DFT results

| Formula | Symmetry | Case | Method | Result |
|---|---|---|---|---|
| cubic perovskite SrNbO$_3$ | - | - | revPBE | density of states within about 0.2 eV of the Fermi energy 0.254 states/eV per atom |
| PbSnS$_2$ | R-3m | - | PBE | frequency of the lowest Γ-point optical mode (negative values denote imaginary frequencies) -38.56 cm⁻¹ |
| Ag3Cu3Sn2 | Pm | - | revPBE | density of states within about 0.2 eV of the Fermi energy 0.230 states/eV per atom |
| Mn3Pt3Ni2 | P4mm | on the lattice of Mn3Co3Ni2 | LDA | density of states within about 0.2 eV of the Fermi energy 0.909 states/eV per atom |